Simulation summary

* tetragonal FrTl2NbS4 (francium thallium niobium sulfide) (space group No. 121), uniaxial strain ε = -0.8% along [110]: DFT-PBEsol lowest optical phonon at the zone centre (negative if imaginary) 24.43 cm⁻¹, mean electronic relative permittivity 5.838, long-wavelength refractive index (mean over directions) 2.416
* Nb2V3Fe (space group R-3m), +3% biaxial strain in the (0001) plane, other dimensions held: DFT-PBEsol lowest optical phonon at the zone centre (negative if imaginary) 123.6 cm⁻¹
* Hf4IrAu (space group P4/mmm), +1% uniaxial strain along [001]: PET-OMat-S (machine-learned potential) lowest optical phonon at the zone centre (negative if imaginary) 61.04 cm⁻¹
* TiNiSi (space group F-43m): DFT (LDA) lowest optical phonon at the zone centre (negative if imaginary) 312.3 cm⁻¹
* tetragonal NbMoN (niobium molybdenum nitride) (space group No. 129), (001) plane strained biaxially by -2%: MACE-MPA-0 (machine-learned potential) lowest optical phonon at the zone centre (negative if imaginary) 99.19 cm⁻¹
* monoclinic AgBi3O6 (silver bismuth oxide) (space group No. 10): MACE-MPA-0 (machine-learned potential) lowest optical phonon at the zone centre (negative if imaginary) 50.20 cm⁻¹
* tetragonal Zr-Cu-Al compound ZrCu6Al (space group No. 123): DFT-PBEsol lowest optical phonon at the zone centre (negative if imaginary) 83.17 cm⁻¹
* Cd3S2Te (space group P63mc): DFT-PBEsol lowest optical phonon at the zone centre (negative if imaginary) 18.47 cm⁻¹, mean lattice thermal conductivity at 300 K 3.319 W/(m K), lattice thermal conductivity across the c axis at 300 K 3.716 W/(m K), lattice thermal conductivity along the c axis at 300 K 2.526 W/(m K), mean lattice thermal conductivity at 300 K with a single isotope of each element 3.384 W/(m K)
* triclinic CH2P4 (space group No. 1): rVV10 lowest optical phonon at the zone centre (negative if imaginary) 50.48 cm⁻¹
* rhombohedral Mg2Zn3Se4Te (space group No. 160), -3.6% strain along the [1-100] axis, no transverse cell relaxation: SevenNet-l3i5 (machine-learned potential) lowest optical phonon at the zone centre (negative if imaginary) 21.62 cm⁻¹
* orthorhombic PbSnSeS (space group No. 25), (100) plane strained biaxially by +1%: SevenNet-l3i5 (machine-learned potential) lowest optical phonon at the zone centre (negative if imaginary) -111.0 cm⁻¹
* trigonal SrBi2S6 (strontium bismuth sulfide) (space group No. 162), uniaxial strain ε = -1% along [1-100]: DFT-r2SCAN lowest optical phonon at the zone centre (negative if imaginary) 30.60 cm⁻¹
* tetragonal ZnAl2SnN4 (zinc aluminum tin nitride) (space group No. 82): PET-OMAD-S+D3(BJ) (machine-learned potential) lowest optical phonon at the zone centre (negative if imaginary) 160.7 cm⁻¹, mean lattice thermal conductivity at 300 K 46.59 W/(m K), lattice thermal conductivity across the c axis at 300 K 46.51 W/(m K), lattice thermal conductivity along the c axis at 300 K 46.75 W/(m K), mean lattice thermal conductivity at 300 K with a single isotope of each element 50.97 W/(m K)
* TiSn (space group P63/mmc): PET-OMAD-S (machine-learned potential) lowest optical phonon at the zone centre (negative if imaginary) 127.7 cm⁻¹
* KAgTe (space group P-6m2): PET-MAD-S 1.6 (machine-learned potential) lowest optical phonon at the zone centre (negative if imaginary) 59.68 cm⁻¹, mean lattice thermal conductivity at 300 K 1.616 W/(m K), lattice thermal conductivity across the c axis at 300 K 2.076 W/(m K), lattice thermal conductivity along the c axis at 300 K 0.695 W/(m K), mean lattice thermal conductivity at 300 K with a single isotope of each element 1.625 W/(m K)
* V2CuC (space group R-3m): PET-OMat-S (machine-learned potential) lowest optical phonon at the zone centre (negative if imaginary) 107.0 cm⁻¹
* AsNS2F6 (space group C2/m): HSE06+D3(BJ) lowest optical phonon at the zone centre (negative if imaginary) 50.69 cm⁻¹
* orthorhombic Al2B3N4P (space group No. 44): PET-OMAD-S (machine-learned potential) lowest optical phonon at the zone centre (negative if imaginary) 198.5 cm⁻¹
* orthorhombic SnSTe (space group No. 24), uniaxial strain ε = -3% along [100]: DFT (LDA) (remark: doubtful: it relaxed to a cell whose proportions differ from the given one's by over 8%) lowest optical phonon at the zone centre (negative if imaginary) -47.25 cm⁻¹
* orthorhombic Mo-Pt compound MoPt2 (space group No. 71): DFT-HSE06 lowest optical phonon at the zone centre (negative if imaginary) 112.7 cm⁻¹
* orthorhombic Hf-Ti-Co-Ni compound HfTiCoNi (space group No. 38): DFT-HSE06 lowest optical phonon at the zone centre (negative if imaginary) 94.81 cm⁻¹
* Ga3Al2BAs6 (space group P3m1): PET-OMat-S (machine-learned potential) lowest optical phonon at the zone centre (negative if imaginary) 39.89 cm⁻¹
* rhombohedral Pb5Sn3Se8 (lead tin selenide) (space group No. 166): DFT-r2SCAN lowest optical phonon at the zone centre (negative if imaginary) -39.03 cm⁻¹
* rhombohedral GaAl3BP5 (space group No. 160): DFT-PBEsol lowest optical phonon at the zone centre (negative if imaginary) 65.06 cm⁻¹